DFT results

crystal; case; method; remark; hafnium 4f7/2 core-electron binding energy shift (ΔCEBE) from the same level in the substrate [eV]
hydroxylated (-111) face of monoclinic-phase HfO2 bearing 2.3 terminal and 2.3 bridging OH groups per square nanometer; "surface Hf atom (bonded to 7 O, and to Br of the adsorbate; 2.2 Å below the adsorbate-free surface's top heavy atom; one of 2 alike) beside intact adsorbed SiBr4, coverage 0.76 × 10¹⁴ cm⁻²"; HSE06 ΔSCF on r2SCAN+rVV10 geometries; "its lab check passed, but had no case like this; partly dissociated, with a bond stretched by over 18%; at best metastable, as a reacted form is lower; less sure for a transition metal in a compound"; 0.16